Compound & Symmetry & Case & Theory & Result \\
\hline
tetragonal Pt$_{2}$CuAl & P4/mmm & $\mathrm{Si_{Al}}$ defect, doped with 25% silicon & r²SCAN & lattice constant a 3.957 Å; lattice constant c 3.501 Å; mean distance from the doped site to its 12 nearest neighbours 2.688 Å; change in volume per atom -0.341 % \\
rhombohedral Sn$_{2}$AsTe & R$\bar{3}$m & - & r²SCAN & lattice constant a 4.227 Å; lattice constant c 21.35 Å \\